Computed values

half-Heusler MnIrSb in F-43m by PBEsol => conductivity spin polarization (σ_maj − σ_min)/(σ_maj + σ_min) 94 %